Computed values

Crystal & Space group & System & Functional & Result \\
\hline
Sc5HfRh4 & P4/mmm, tetragonal & - & DFT (r2SCAN) & DOS(E_F) (with SOC) 0.52 per eV per atom; cohesive energy with SOC 5.53 eV atom⁻¹ \\
As2Se2S & C2/m, monoclinic & - & r2SCAN+rVV10 & stiffness matrix element C46 1.4 GPa \\
CsKAgBr3 & P21/m, monoclinic & - & r2SCAN+rVV10 & average electron effective mass 0.59 m_e \\
Y2PdAg & P4/mmm & - & DFT (r2SCAN) & average Bader volume of Y 16.3 Å^3; average Bader volume of Pd 28.6 Å^3; average Bader volume of Ag 29.2 Å^3 \\
Na2AgTiF8 & Cmmm, orthorhombic & - & DFT (r2SCAN) & formation energy relative to the convex hull 37 meV atom⁻¹; crystal binding energy relative to isolated atoms 4.29 eV atom⁻¹; crystal density 3.53 g/cm³ \\
Ca8Bi3Sb3 & C2, monoclinic & - & r2SCAN+rVV10 & modulus of elasticity in shear 19.6 GPa; modulus of elasticity in tension 50.6 GPa; ν 0.29; crystal density 5.07 g/cm³; bulk modulus −V(∂P/∂V) 40.7 GPa; elastic anisotropy (universal index) 0.52 \\
LiTlMgF6 & P42nm, tetragonal & - & DFT (r2SCAN) & electron occupation of the 6s subshell per thallium atom 0.6; occupied Tl 6s band center relative to the valence band maximum -4.53 eV; electron occupation of the 6p subshell per thallium atom 0.5; occupied Tl 6p band center relative to the valence band maximum -2.40 eV; electron occupation of the 2p subshell per fluorine atom 5.7; occupied F 2p band center relative to the valence band maximum -1.43 eV \\
Y6Co2Sn & Immm, orthorhombic & Sn-119 Mossbauer data & DFT (r2SCAN) & mean isomer shift δ with respect to CaSnO3 or SnO2 1.77 mm/s \\